Computed values

Calculations on N on O's site next to S on O's site in alpha-quartz SiO2 in P3221 (charge +1, atom: N with 1 S at 1.74 Å and 2 Si at 1.76 to 1.77 Å, part of the defect) with r2SCAN ΔSCF (remark: such values missed their lab check) yield a N 1s BE shift referenced to the nitrogen-on-oxygen defect with charge -1 of 5.83 eV, an initial-state term of ΔE_B(N 1s) (reference: N on the O site, defect charge -1) of 6.06 eV and a final-state component of the N 1s CLS (vs. N_O with q = -1) of -0.23 eV.

Calculations on an N atom (in C6H17HfN2O; bonded to 2 C and Hf, and to Hf of the surface) of the adsorbed product of the step O-Hf(NEtMe)3* + H2O → O-Hf(NEtMe)2(OH)* + HNEtMe (earlier: Hf(NEtMe)4 binds at O-H and loses NEtMe as HNEtMe) on OH-terminated m-HfO2(-111) (terminal OH: 2.3 nm⁻², bridging OH: 2.3 nm⁻²) (coverage 0.76 per nm²) with PBEsol ΔSCF on r2SCAN+rVV10 geometries (remark: not checked against measurements; the product may have lower forms) yield a N 1s core-level shift relative to N bonded to 2 C and one Hf in gas-phase Hf(NEtMe)4 of 0.23 eV.

With PBEsol ΔSCF on r2SCAN+rVV10 geometries, we obtain for an N atom (in C2H6N; bonded to 2 C, and to 2 Ru of the surface) of reacted Ta(NMe2)5 (split into C8H24N4Ta (on Ru) and C2H6N (on Ru)) on bare Ru(0001) surface (coverage 0.99 per nm²) (remark: not checked against measurements; other products may be lower) a N 1s binding energy shift relative to the average over inequivalent N atoms bonded to 2 C and Ta in gas-phase Ta(NMe2)5, with the work function of the adsorbate-free surface added of 0.90 eV.

With PBEsol ΔSCF on r2SCAN geometries, we obtain for a hydrogen interstitial defect neighboring a magnesium atom occupying a silicon lattice site (H_{i}–Mg_{Si}) in beta-Si3N4 (charge -1, atom: N with 1 H at 1.05 Å, 2 Si at 1.74 Å and 1 Mg at 2.03 Å, 1.0 Å from the defect) (remark: such values missed their lab check) a N 1s XPS chemical shift vs. the equivalent site in the defect-free crystal of 0.06 eV and a N 1s XPS chemical shift vs. the mean of all nitrogen sites in the defect-free crystal of -0.23 eV.